{"formula": "ZnGaInO₄", "sg": "P2/m", "case": "W–vacancy defect pair (W_In–V_Ga), Ga and Zn ordered in rows, charge +2, spin 1, on the In site with 6 O at a mean 2.19 Å, about C1 symmetry, nucleus: O with 2 Zn at 1.96 to 1.97 Å and 1 Ga at 2.16 Å, with the most spin", "xc": "HSE06", "isotropic hyperfine parameter a for ¹⁷O [MHz]": -24.6, "A_dip(¹⁷O) (A∥ = A_iso + 2A_dip) [MHz]": -64.6, "nuclear quadrupole coupling constant of ¹⁷O [MHz]": -14.6, "electric field gradient asymmetry parameter": 0.10, "net spin within the atom's Voronoi cell [electrons]": 0.888, "PAW-sphere s spin population of the atom [electrons]": 0.013}
{"formula": "monoclinic ZrO₂", "sg": "P2₁/c", "case": "La-for-Zr substitution, charge +2, spin 3/2, about C1 symmetry, nucleus: O with 3 Zr at 2.09 to 2.27 Å and 1 O at 2.31 Å, 5.33 Å from the atom with the most spin", "xc": "r2SCAN on HSE06 geometries", "remark": "a lower, rearranged state exists; in a test radical the isotropic part was over 25% off the all-electron value", "isotropic hyperfine parameter a for ¹⁷O [MHz]": -23.4, "A_dip(¹⁷O) (A∥ = A_iso + 2A_dip) [MHz]": -21.4}
{"formula": "bixbyite In₂O₃", "sg": "Ia3̄", "case": "In vacancy, charge +2, spin 3/2, on the In site with 6 O at a mean 2.19 Å, about C2 symmetry, nucleus: O with 3 In at 2.17 to 2.27 Å, with the most spin, mean of 2 alike", "xc": "DD-PBE0 on HSE06 geometries", "remark": "a lower, rearranged state exists; the state is in doubt; the ground state is unsure", "isotropic hyperfine parameter a for ¹⁷O [MHz]": -15.5, "A_dip(¹⁷O) (A∥ = A_iso + 2A_dip) [MHz]": -43.5, "nuclear quadrupole coupling constant of ¹⁷O [MHz]": -14.5, "net spin within the atom's Voronoi cell [electrons]": 0.907}
{"formula": "alpha-quartz SiO₂", "sg": "P3₂21", "case": "P-for-O substitution, charge +1, spin 1, about C1 symmetry, nucleus: O with 2 Si at 1.61 to 1.62 Å, 3.25 Å from the atom with the most spin", "xc": "HSE06", "remark": "the ground state is unsure", "isotropic hyperfine parameter a for ¹⁷O [MHz]": -5.40, "A_dip(¹⁷O) (A∥ = A_iso + 2A_dip) [MHz]": -1.40, "nuclear quadrupole coupling constant of ¹⁷O [MHz]": -5.34, "electric field gradient asymmetry parameter": 0.29, "net spin within the atom's Voronoi cell [electrons]": 0.025, "PAW-sphere s spin population of the atom [electrons]": 0.001}
{"formula": "Si₂N₂O", "sg": "Cmc2₁", "case": "O antisite on the N site, charge 0, spin 1/2, about C1 symmetry, nucleus: O with 2 Si at 1.62 Å, 3.78 Å from the atom with the most spin", "xc": "PBEsol on HSE06 geometries", "remark": "this charge is never the stable one", "isotropic hyperfine parameter a for ¹⁷O [MHz]": -3.93, "A_dip(¹⁷O) (A∥ = A_iso + 2A_dip) [MHz]": -0.22, "nuclear quadrupole coupling constant of ¹⁷O [MHz]": -4.95, "net spin within the atom's Voronoi cell [electrons]": 0.002}
{"formula": "alpha-Al2O3", "sg": "R-3c", "case": "Zn on Al's site, charge 0, spin 1/2, about C1 symmetry, nucleus: O with 3 Al at 1.85 to 1.94 Å and 1 Zn at 2.11 Å, 2.6 Å from the atom with the most spin", "xc": "r2SCAN on HSE06 geometries", "remark": "in a test radical the isotropic part was over 25% off the all-electron value", "isotropic hyperfine parameter a for ¹⁷O [MHz]": -13.5, "A_dip(¹⁷O) (A∥ = A_iso + 2A_dip) [MHz]": -15.0}
{"formula": "ordered Hf₀.₅Zr₀.₅O₂", "sg": "Pc", "case": "Cu-for-Hf substitution, polar orthorhombic phase, Hf and Zr in alternate (001) planes, charge +1, spin 2, about C1 symmetry, nucleus: O with 1 Cu at 1.98 Å, 2 Zr at 2.14 to 2.34 Å and 1 Hf at 2.24 Å, 1.98 Å from the atom with the most spin", "xc": "r2SCAN on HSE06 geometries", "remark": "this charge is never the stable one; a lower, rearranged state exists; in a test radical the isotropic part was over 25% off the all-electron value", "isotropic hyperfine parameter a for ¹⁷O [MHz]": -15.3, "A_dip(¹⁷O) (A∥ = A_iso + 2A_dip) [MHz]": -8.07}
{"formula": "monoclinic HfO2", "sg": "P21/c", "case": "C on O's site next to interstitial H, charge 0, spin 1/2, on the O site with 3 Hf at a mean 2.08 Å, about C1 symmetry, nucleus: O with 3 Hf at 2.05 to 2.13 Å, 2.86 Å from the atom with the most spin", "xc": "HSE06", "remark": "this charge is never the stable one", "isotropic hyperfine parameter a for ¹⁷O [MHz]": -12.0, "A_dip(¹⁷O) (A∥ = A_iso + 2A_dip) [MHz]": -5.00, "nuclear quadrupole coupling constant of ¹⁷O [MHz]": -0.77, "electric field gradient asymmetry parameter": 0.59, "net spin within the atom's Voronoi cell [electrons]": 0.034, "PAW-sphere s spin population of the atom [electrons]": 0.002}
{"formula": "HfSiO4", "sg": "I41/amd", "case": "vacancy of O next to a vacancy of Si, charge -1, spin 1/2, about C1 symmetry, nucleus: O with 2 Hf at 1.92 to 1.99 Å, 2.58 Å from the atom with the most spin", "xc": "DD-PBE0 on HSE06 geometries", "remark": "this charge is never the stable one", "isotropic hyperfine parameter a for ¹⁷O [MHz]": -10.2, "A_dip(¹⁷O) (A∥ = A_iso + 2A_dip) [MHz]": -3.76, "nuclear quadrupole coupling constant of ¹⁷O [MHz]": 1.86, "net spin within the atom's Voronoi cell [electrons]": 0.019}
{"formula": "ZnO", "case": "Sn–vacancy defect pair (Sn_Zn–V_Zn), charge +1, spin 1/2, about C1 symmetry, nucleus: O with 4 Zn at 1.96 to 1.99 Å, 3.0 Å from the atom with the most spin", "xc": "r2SCAN on HSE06 geometries", "remark": "in a test radical the isotropic part was over 25% off the all-electron value", "isotropic hyperfine parameter a for ¹⁷O [MHz]": -5.53, "A_dip(¹⁷O) (A∥ = A_iso + 2A_dip) [MHz]": -8.04}
{"formula": "anatase (TiO₂)", "case": "N-for-O substitution, charge 0, spin 1/2, about C2v symmetry, nucleus: O with 3 Ti at 1.91 to 1.97 Å, 3.83 Å from the atom with the most spin, mean of 2 alike", "xc": "HSE06", "remark": "this charge is never the stable one", "isotropic hyperfine parameter a for ¹⁷O [MHz]": 1.87, "A_dip(¹⁷O) (A∥ = A_iso + 2A_dip) [MHz]": 0.27, "nuclear quadrupole coupling constant of ¹⁷O [MHz]": -1.01, "electric field gradient asymmetry parameter": 0.43, "net spin within the atom's Voronoi cell [electrons]": -0.001}
{"formula": "beta-Ga2O3", "sg": "C2/m", "case": "N on O's site next to a vacancy of O, charge +2, spin 1/2, on the O site with 4 Ga at a mean 2.01 Å and the O site with 3 Ga at a mean 1.87 Å, about C1 symmetry, nucleus: O with 3 Ga at 1.82 to 1.99 Å, 2.57 Å from the atom with the most spin", "xc": "DD-PBE0 on HSE06 geometries", "isotropic hyperfine parameter a for ¹⁷O [MHz]": -37.8, "A_dip(¹⁷O) (A∥ = A_iso + 2A_dip) [MHz]": -9.95, "nuclear quadrupole coupling constant of ¹⁷O [MHz]": 4.33, "net spin within the atom's Voronoi cell [electrons]": 0.058}
{"formula": "tetragonal rutile SnO₂", "case": "Al-for-Sn substitution, charge 0, spin 1/2, about C2v symmetry, nucleus: O with 1 Al at 2.12 Å and 2 Sn at 2.21 Å, with the most spin", "xc": "r2SCAN on HSE06 geometries", "remark": "in a test radical the isotropic part was over 25% off the all-electron value", "isotropic hyperfine parameter a for ¹⁷O [MHz]": -79.3, "A_dip(¹⁷O) (A∥ = A_iso + 2A_dip) [MHz]": -100}